Calculated properties

crystal, space group, functional, result
Cs3KZn2Cl8, P-3m1, r2SCAN+rVV10, average QTAIM atomic volume of Cs 40.5 Å^3; average QTAIM atomic volume of K 18.8 Å^3; average QTAIM atomic volume of Zn 12.5 Å^3; average QTAIM atomic volume of Cl 36.2 Å^3
Pr2O2Se, P-3m1, DFT-r2SCAN, average QTAIM atomic volume of Pr 18.5 Å^3; average QTAIM atomic volume of O 15.6 Å^3; average QTAIM atomic volume of Se 32.5 Å^3
Gd3Bi2O8, Cm, DFT-r2SCAN, average QTAIM atomic volume of Gd 15.2 Å^3; average QTAIM atomic volume of Bi 18.4 Å^3; average QTAIM atomic volume of O 15.0 Å^3
Ca2Pd3Sn2, R3m, DFT-r2SCAN, average QTAIM atomic volume of Ca 13.0 Å^3; average QTAIM atomic volume of Pd 23.0 Å^3; average QTAIM atomic volume of Sn 27.3 Å^3
TlPF6, R-3, DFT-r2SCAN, average QTAIM atomic volume of Tl 29.2 Å^3; average QTAIM atomic volume of P 2.2 Å^3; average QTAIM atomic volume of F 14.0 Å^3
Ni13As2, P-1, DFT-r2SCAN, average QTAIM atomic volume of Ni 10.5 Å^3; average QTAIM atomic volume of As 13.9 Å^3
C6H8N4O4, Cc, r2SCAN+rVV10, average QTAIM atomic volume of C 9.2 Å^3; average QTAIM atomic volume of H 3.7 Å^3; average QTAIM atomic volume of O 15.4 Å^3; average QTAIM atomic volume of N 11.1 Å^3
YNiSb, P63mc, DFT-r2SCAN, average QTAIM atomic volume of Y 15.4 Å^3; average QTAIM atomic volume of Ni 17.1 Å^3; average QTAIM atomic volume of Sb 28.8 Å^3
Sc4MnZn3, P4/mmm, DFT-r2SCAN, average QTAIM atomic volume of Sc 12.5 Å^3; average QTAIM atomic volume of Mn 25.4 Å^3; average QTAIM atomic volume of Zn 24.8 Å^3
Ce8CoGa3, P63mc, DFT-r2SCAN, average QTAIM atomic volume of Ce 24.2 Å^3; average QTAIM atomic volume of Co 20.4 Å^3; average QTAIM atomic volume of Ga 28.3 Å^3
TiMoC2, R3m, DFT-r2SCAN, average QTAIM atomic volume of Ti 7.8 Å^3; average QTAIM atomic volume of Mo 11.3 Å^3; average QTAIM atomic volume of C 11.0 Å^3
CaNi2Zn9, P6/mmm, DFT-r2SCAN, average QTAIM atomic volume of Ca 13.8 Å^3; average QTAIM atomic volume of Ni 13.3 Å^3; average QTAIM atomic volume of Zn 15.6 Å^3